Simulation summary

formula & symmetry & system & experimental value & functional & remark & electron affinity [eV] \\
\hline
Ge$_{5}$SiAsP$_{5}$ & Cm & free-standing 2D crystal, 2 layers & - & DFT (LDA) & doubtful & 4.3 \\
cubic boron arsenide(110) surface & - & 16.9 Å film & - & PBE+D3(BJ) & - & 4.8 \\
A-lanthanum oxide(0001) surface & - & 12.1 Å film & La2O3 (P-3m1): electron affinity = 1.9 eV & DFT-PBEsol & - & 1.5 \\
Ba$_{2}$ScTaS$_{6}$ (barium scandium tantalum sulfide) & R-3 & (11-20)-oriented surface, 14.1 Å film & - & DFT-PBEsol & - & 5.0 \\
PbSnO$_{2}$ (lead tin oxide) & P4/nmm & free-standing 2D crystal, 5 layers & - & r²SCAN+D3(BJ) & doubtful & 2.5 \\
4H-silicon carbide(10-10) surface & - & 10.7 Å film, hydrogen-capped & - & DFT-PBE & - & 2.4 \\
zinc blende cadmium telluride(110) surface & - & 7.0 Å film & CdTe (F-43m): electron affinity = 4.28 eV (p-type) & PBE0@PBE & - & 3.3 \\
YSc$_{2}$InN$_{4}$ (yttrium scandium indium nitride) & I-4m2 & (100)-oriented surface, 9.2 Å film & - & DFT-PBEsol & - & 2.8 \\